Formula	System	Theory	Remark	Transition-state energy relative to that on the clean surface, both referenced to the gas phase [eV]
reaction Mo((CH3)3CN)2(N(CH3)2)2* → Mo(CH3C(CH2)(CH3)N)((CH3)3CN)(N(CH3)2)2* + H* on Mo(321) precovered with 9.0 NH per nm²	cell cross-section 1.67 nm^2	optB88-vdW//rev-vdW-DF2	the same calculation in rev-vdW-DF2 missed its lab check on clean surfaces' barriers; the barrier may be far too high, as the path may not begin at the reactant's lowest pose; the search may have missed a lower arrangement of the layer; the clean surface was searched harder than the layer; it binds differently on the clean surface	3.96